First-principles data

HSE06 hybrid DFT gives O-deficient site (V_O) with added F close to the a-SiO₂/a-InGaZnO₄ interface (0.7 Å into the amorphous InGaZnO4 from interface 2) (remark: one site in one model; a lower structure may be missing; not checked against measurements) a fluorine binding energy with respect to interstitial F 3.8 Å into amorphous SiO₂ (positive = bound), Fermi level in the middle of the amorphous InGaZnO₄ band gap of 2.26 eV and an E_b (positive if bound) vs. interstitial F 3.8 Å into amorphous SiO₂, E_F at the conduction band minimum of amorphous InGaZnO₄ of 2.26 eV.